Computed values

Compound  Symmetry  Case  Theory  Formation energy per atom [eV/atom]
rhombohedral HoTiTa3C5  R3m  without spin polarization  PBE  -0.6
hexagonal Pa3Pt2Si4  P-62m  -  r2SCAN  -0.9
monoclinic Ag3CuF6  P21/c  -  r2SCAN+rVV10  -1.5
Li2Tl  Cmcm  -  r2SCAN  -0.3